{"compound": "V4GeC2As", "space_group": "P-6m2, No. 187", "method": "r2SCAN meta-GGA", "imaginary part of the dielectric constant due to interband transitions at 0.5 eV": 50, "imaginary part of the dielectric constant due to interband transitions at 0.75 eV": 45, "imaginary part of the dielectric constant due to interband transitions at 1 eV": 46, "imaginary part of the dielectric constant due to interband transitions at 1.25 eV": 39, "imaginary part of the dielectric constant due to interband transitions at 1.5 eV": 31, "imaginary part of the dielectric constant due to interband transitions at 2 eV": 16}
{"compound": "TaCuSr2S5", "space_group": "Cmc21, No. 36", "method": "r2SCAN meta-GGA", "mass density [g/cm^3]": 4.92}
{"compound": "Nb3Se2S4", "space_group": "P3m1, No. 156", "method": "r2SCAN+rVV10", "enthalpy of formation [eV atom⁻¹]": -1.1}
{"compound": "Al2In2Ba", "space_group": "I4/mmm, No. 139", "method": "r2SCAN meta-GGA", "remark": "metallic, and in good metals electrons carry most of the heat", "K/G": 1.49, "longitudinal sound velocity v_L [km/s]": 4.16, "shear-wave speed c_s [km/s]": 2.48, "Debye sound velocity v_D [km/s]": 2.74, "characteristic Debye temperature Θ [K]": 273, "minimum lattice contribution to the thermal conductivity [W m-1 K-1]": 0.57}
{"compound": "C12H10CrO6", "space_group": "P21, No. 4", "method": "r2SCAN+rVV10", "energy spacing of the two uppermost valence bands [eV]": 0.00}
{"compound": "GaY8Te4Se3", "space_group": "R-3m, No. 166", "method": "r2SCAN+rVV10", "average QTAIM atomic volume of Y [Å3]": 16.8, "average QTAIM atomic volume of Ga [Å3]": 34.6, "average QTAIM atomic volume of Te [Å3]": 40.1, "average QTAIM atomic volume of Se [Å3]": 32.3}
{"compound": "AlSbTe3", "space_group": "P21/m", "method": "r2SCAN+rVV10", "average QTAIM charge of Al [e]": 1.97, "average QTAIM charge of Sb [e]": 0.65, "average QTAIM charge of Te [e]": -0.87}
{"compound": "CoK2RbH6", "space_group": "Fm-3m, No. 225", "method": "r2SCAN meta-GGA", "electron DOS effective mass [m₀]": 1.5, "effective density of states in the conduction band at 300 K [per cm³]": 4.5e+19, "energy separation to the next conduction band [eV]": 0.68, "energy spacing of the two uppermost valence bands [eV]": 0.00}
{"compound": "Al2Au2MgLa", "space_group": "P-3m1, No. 164", "method": "r2SCAN meta-GGA", "magnitude of C_Q(Mg) [MHz]": 0.692, "highest NQR transition frequency for Mg [MHz]": 0.208, "Al-site V_zz [×10²¹ V/m²]": 2.10, "(V_xx − V_yy)/V_zz at the Al site": 0.00, "magnitude of C_Q(Al) [MHz]": 7.45, "highest NQR transition frequency for Al [MHz]": 2.23}
{"compound": "Fe3V2WP6O24", "space_group": "R3, No. 146", "method": "r2SCAN+U", "nearest-neighbour bond length d(P–O) [Å]": 1.50, "nearest-neighbour bond length d(Fe–O) [Å]": 1.92, "nearest-neighbour bond length d(W–O) [Å]": 1.92, "nearest-neighbour bond length d(V–O) [Å]": 2.15}
{"compound": "Rb4PoO4", "space_group": "P-1, No. 2", "method": "r2SCAN shifted to the HSE06 gap", "lowest photon energy with direct absorption coefficient α_dir ≥ 1 μm⁻¹ [eV]": 3.33, "calculated absorption onset relative to the band gap [eV]": 0.03, "lowest photon energy with direct absorption coefficient α_dir ≥ 10 μm⁻¹ [eV]": 3.44, "absorption coefficient at 589 nm from direct transitions [per μm]": 0.00, "ideal solar conversion efficiency of a 0.5 micron thick PV cell without phonon-assisted absorption [%]": 2.1}
{"compound": "Pd2EuSi2", "space_group": "I4/mmm, No. 139", "method": "r2SCAN meta-GGA", "imaginary part of the dielectric constant due to interband transitions at 3 eV": 6.4, "imaginary part of the dielectric constant due to interband transitions at 5 eV": 6.6}
{"compound": "C22H18N4O2", "space_group": "P-1, No. 2", "method": "r2SCAN+rVV10", "enthalpy of formation [eV atom⁻¹]": -0.1}
{"compound": "GaIr4Ba2Ge4", "space_group": "Cmcm, No. 63", "method": "r2SCAN meta-GGA", "density of states at the Fermi level [per eV per atom]": 0.32}
{"compound": "C16H8Br6IS12", "space_group": "P-1, No. 2", "method": "r2SCAN+rVV10", "average QTAIM charge of C [e]": -0.22, "average QTAIM charge of H [e]": 0.09, "average QTAIM charge of S [e]": 0.28, "average QTAIM charge of I [e]": 0.16, "average QTAIM charge of Br [e]": -0.11}
{"compound": "UGaBa2O6", "space_group": "Fm-3m, No. 225", "method": "HSE06 hybrid DFT", "calculated minimum direct band gap [eV]": 4.03}
{"compound": "C13H17ClN4O3", "space_group": "P-1", "method": "r2SCAN+rVV10", "energy above hull (E_hull) [meV per atom]": 287, "cohesive energy of the solid [eV atom⁻¹]": 4.63, "mass density [g/cm^3]": 1.56}
{"compound": "Ir3Ti2Mg2", "space_group": "R-3m, No. 166", "method": "r2SCAN meta-GGA", "density of states at the Fermi energy including spin-orbit interaction [per eV per atom]": 0.64, "binding energy per atom relative to free atoms (SOC included) [eV atom⁻¹]": 5.24}
{"compound": "KThP3O10", "space_group": "P212121", "method": "r2SCAN meta-GGA", "mean atomic volume [Å³ per atom]": 14}
{"compound": "Ga4FeLa", "space_group": "Pmma, No. 51", "method": "r2SCAN meta-GGA", "orbital-resolved DOS at E_F for La 5d (eV⁻¹ per La atom)": 0.31, "orbital-resolved DOS at E_F for La 4f (eV⁻¹ per La atom)": 0.096, "orbital-resolved DOS at E_F for Fe 3d (eV⁻¹ per Fe atom)": 1.07, "orbital-resolved DOS at E_F for Ga 4s (eV⁻¹ per Ga atom)": 0.024, "orbital-resolved DOS at E_F for Ga 4p (eV⁻¹ per Ga atom)": 0.16}
{"compound": "Sn2AlPd4Sr", "space_group": "R-3m, No. 166", "method": "r2SCAN meta-GGA", "imaginary part of the dielectric constant due to interband transitions at 0.5 eV": 38, "imaginary part of the dielectric constant due to interband transitions at 0.75 eV": 17, "imaginary part of the dielectric constant due to interband transitions at 1 eV": 16, "imaginary part of the dielectric constant due to interband transitions at 1.25 eV": 16, "imaginary part of the dielectric constant due to interband transitions at 1.5 eV": 13, "imaginary part of the dielectric constant due to interband transitions at 2 eV": 11}
{"compound": "ordered Cu4Se1.5S1.5", "space_group": "R-3m, No. 166", "method": "r2SCAN meta-GGA", "σ_abs/V for a small spherical nanoparticle in water at λ = 400–700 nm [μm²/μm³]": 13, "σ_abs/V for a small spherical nanoparticle in water at λ = 700–1350 nm [μm²/μm³]": 22}
{"compound": "NiPtC6N6", "space_group": "Fm-3m, No. 225", "method": "r2SCAN meta-GGA", "average QTAIM atomic volume of Ni [Å3]": 8.5, "average QTAIM atomic volume of Pt [Å3]": 14.4, "average QTAIM atomic volume of C [Å3]": 11.0, "average QTAIM atomic volume of N [Å3]": 19.4}
{"compound": "Cs2SeO3", "space_group": "P-3m1", "method": "r2SCAN shifted to the HSE06 gap", "ordinary refractive index at 589 nm": 1.73, "refractive index n_c at 589 nm": 1.65}
{"compound": "PbFeO4B", "space_group": "Pnma, No. 62", "method": "HSE06 hybrid DFT", "size of the largest magnetic moment inside any iron atomic sphere [μ_B]": 4.00}
{"compound": "Pd4Pt5Cu", "space_group": "P4/mmm", "method": "r2SCAN meta-GGA", "saturation magnetization [T]": 0.18, "spin polarization of the density of states at the Fermi level [%]": -19}
{"compound": "two-layer pseudowollastonite (CaSiO3)", "method": "GW (G₀W₀@r2SCAN)", "calculated minimum direct band gap [eV]": 7.99, "Z factor at the valence band edge": 0.80, "quasi-particle pole strength at the conduction band bottom": 0.87}
{"compound": "LaPdGa2Al", "space_group": "I-4m2", "method": "r2SCAN meta-GGA", "enthalpy of formation [eV atom⁻¹]": -0.8}
{"compound": "C24H16Cl2Cu2N2O2", "space_group": "P-1, No. 2", "method": "r2SCAN+rVV10", "G [GPa]": 6.3, "tensile modulus [GPa]": 17.1, "Poisson's ratio ν": 0.35, "mass density [g/cm^3]": 1.96, "bulk modulus [GPa]": 18.0, "universal anisotropy": 8.8}
{"compound": "NbHf2Te", "space_group": "P4/mmm, No. 123", "method": "r2SCAN meta-GGA", "color coordinate L*": 77, "CIELAB a*": 4, "CIELAB b*": 9, "chroma in the CIE L*a*b* colour space": 10}
{"compound": "Ga4IrRuSc2", "space_group": "Amm2, No. 38", "method": "r2SCAN meta-GGA", "mass density [g/cm^3]": 8.26}
{"compound": "AgCuAl2Te4", "space_group": "I-42m", "method": "r2SCAN+rVV10 shifted to the HSE06 gap", "static refractive index n(0)": 2.80, "ε_∞": 7.82, "refractive index at 589 nm": 3.16, "long-wavelength birefringence": 0.066, "birefringence value (Δn) at λ = 589 nm": 0.169, "lowest photon energy with direct absorption coefficient α_dir ≥ 1 μm⁻¹ [eV]": 1.63}